Simulation summary

| Formula | Space group | Case | Method | ²⁷Al nuclear quadrupole coupling constant (NQCC) [MHz] | Quadrupolar asymmetry parameter η$_{Q}$ | Voronoi spin population of the atom [electrons] | Local s-channel spin population (PAW-sphere projection) [electrons] | PAW-sphere p spin population of the atom [electrons] | d contribution to the site's PAW-sphere spin magnetisation [electrons] |
|---|---|---|---|---|---|---|---|---|---|
| wurtzite AlN | P6$_{3}$mc | gallium-zinc pair (Ga$_{Al}$–Zn$_{Al}$), charge +1, spin 1, about Cs symmetry, nucleus: Al with 4 N at 1.87 to 1.91 Å, 1.91 Å from the atom with the most spin, mean of 2 alike | DFT-HSE06 | 4.82 | 0.45 | -0.003 | -0.003 | -0.003 | 0.003 |